Simulation summary

HSE06 predicts that N-vacancy defect near the interface between Si2N2O and Si(001) (4.6 Å into the amorphous Si2N2O from interface 2, at a site bonded to 3 Si) (remark: one site in one model; one charge is only metastable; this method missed its lab check) has a transition level above valence band of amorphous Si2N2O (+1/-1) of 2.99 eV and a transition level below conduction band of amorphous Si2N2O (+1/-1) of 2.02 eV.